{"formula": "fourth intermediate in the aqueous cleavage of the Si-N bond of Si(NH2)F2-NHSiH3 (a cluster model of silicon nitride) by F⁻", "case": "3 further explicit waters, etchant at 1 mol/L, associative path; at this point: adduct", "xc": "ωB97M-V/SMD//B3LYP-D4", "Si-N Wiberg bond order (bond to the leaving group)": 0.59, "intrinsic atomic orbital charge on the central Si [e]": 1.89, "intrinsic atomic orbital charge on the leaving N [e]": -1.17, "Si-O Wiberg bond order (new bond)": 0.57}
{"formula": "nickel disilicide", "sg": "Fm-3m", "case": "W atom occupying a Si lattice site (WSi)", "xc": "r2SCAN + defect scattering theory", "remark": "not checked against measurements; the real crystal may never be dilute in its defects", "residual resistivity in the dilute limit [μΩ cm per at.%]": 55.1}
{"formula": "nickel monosilicide", "sg": "Pnma", "case": "suspended (100)-oriented film, 0.51 nm in thickness,, 8-atomic-layer slab, both surfaces Si-terminated, unrelaxed spacing of 0.87 Å to the subsurface Ni layer, T = 300 K, transport along [010]", "xc": "PBEsol on rescaled r2SCAN geometries", "remark": "not checked against measurements", "ballistic conductance per width (Fermi level shifted by -0.2 eV) [G₀/nm]": 7.30, "ballistic conductance per width (Fermi level shifted by -0.1 eV) [G₀/nm]": 6.97, "ballistic conductance per width (Fermi level shifted by +0.1 eV) [G₀/nm]": 5.62, "ballistic conductance per width (Fermi level shifted by +0.2 eV) [G₀/nm]": 6.54}
{"formula": "amorphous phase of In-Ga-Zn-O with 2:3:1 cation stoichiometry", "case": "O atom (neighbours Zn at 1.85 Å (which has 3 O), In at 2.06 Å (4 O), In at 2.10 Å (6 O); 3.24 Å from the defect) at an O vacancy holding one H (charge 0; as H on metal; the missing O was bonded to 1 In and 2 Ga; nearest metals In at 2.0 Å, Zn at 2.2 Å, In at 3.1 Å, Ga at 3.2 Å and Ga at 3.2 Å)", "xc": "r2SCAN", "remark": "not checked against measurements; a learned potential made the glass; this form is never the stable one in HSE06", "isotropic ¹⁷O hyperfine coupling [MHz]": -64.2, "principal ¹⁷O hyperfine value (smallest in size) [MHz]": -54.1, "principal ¹⁷O hyperfine value (middle in size) [MHz]": -54.4, "principal ¹⁷O hyperfine value (largest in size) [MHz]": -84.1}
{"formula": "a-SiO2 (4.1 Si-CH3/nm²)", "case": "C atom (bonded to 3 H and O; C-O 1.42 Å; one of 2 alike) of intact adsorbed Hf(OMe)4, surface concentration Γ = 0.69 nm⁻²", "xc": "HSE06 ΔSCF on r2SCAN+rVV10 geometries", "remark": "not checked against measurements; one small patch, and a learned potential made the glass", "core-level C 1s binding-energy shift (relative to C bonded to 3 H and O in gaseous Hf(OMe)4) [eV]": -1.25}
{"formula": "bare Cu(111)", "case": "HfCl4 adsorbed on a full inhibitor layer of 2,2,6,6-tetramethyl-3,5-heptanedione (enol) (bound by Hthd → C11H19O2* + ½ H2; 1.3 per nm²), less one molecule per cell,, 1.48 nm² cell", "xc": "rev-vdW-DF2//r2SCAN+rVV10", "remark": "not checked against measurements", "molecular adsorption energy (negative if bound) [eV]": -1.04}
{"formula": "bond scission of adsorbed AlHBr that gives AlH* and Br* on tungsten (110)", "xc": "harmonic transition-state theory on rev-vdW-DF2", "remark": "this method missed its lab check on barriers", "log10 of the forward rate constant in s⁻¹ (200 °C)": 9.6, "log10 of the forward rate constant in s⁻¹ (300 °C)": 10.1, "log10 of the forward rate constant in s⁻¹ (400 °C)": 10.4, "log10 of the backward rate constant in s⁻¹ (300 °C, per site at unit coverages)": 8.6}
{"formula": "polar orthorhombic (Pca21) ZrO2 with Sc on 12.5% of the cation sites and F on 6.25% of the anion sites", "case": "stress-free, one quasi-random Zr28Sc4O60F4 cell, uniform polarization reversal with the polar and spacer layers swapping roles", "xc": "HSE06 on r2SCAN+rVV10 geometries", "remark": "not checked against measurements", "switching barrier [meV per formula unit]": 73.6}
{"formula": "CHCHC(CCH)CHC adsorbed on the Ru (10-15) facet", "xc": "rev-vdW-DF2", "net Bader charge on the adsorbate [e]": -1.52, "work function change on adsorption (one adsorbate per 1.35 nm²) [eV]": -0.23, "highest harmonic wavenumber of the adsorbate [cm-1]": 3038}
{"formula": "the reaction Ir(acac)(CO)2* → Ir(CH3C(O)CC(CH3)O)(CO)2* + H* on Ir(111) precovered with 2.5 acac per nm²", "case": "1.61 nm² cell, acac: acetylacetonate", "xc": "RPBE//rev-vdW-DF2", "remark": "the reactant is unbound in this method, so this means little", "activation barrier from the adsorbed reactant [eV]": 2.23}
{"formula": "trimolybdenum silicide", "sg": "Pm-3n", "case": "suspended (110)-oriented film, 0.78 nm in thickness,, 9-atomic-layer slab, Si termination on both surfaces, 300 K, current ∥ [001]", "xc": "PBEsol + non-self-consistent spin-orbit coupling on rescaled r2SCAN geometries", "remark": "not checked against measurements", "ballistic conductance per width (Fermi level shifted by -0.2 eV) [G₀/nm]": 3.74, "ballistic conductance per width (Fermi level shifted by -0.1 eV) [G₀/nm]": 5.00, "ballistic conductance per width (Fermi level shifted by +0.1 eV) [G₀/nm]": 5.57, "ballistic conductance per width (Fermi level shifted by +0.2 eV) [G₀/nm]": 6.22}
{"formula": "aqueous reaction between the OH⁻ anion and SiF3-CH(SiH3)2 (a cluster analogue of SiC or SiCO) that breaks the Si–C linkage", "case": "with 3 extra explicit water molecules and 1 M etchant, via an associative route", "xc": "ωB97M-V/SMD//B3LYP-D4", "remark": "this method missed its lab check; no saddle was found, so a constrained structure stands in for it", "electronic energy of the first transition state relative to the separated reactants (Si-O forms) [kJ/mol]": -26.7}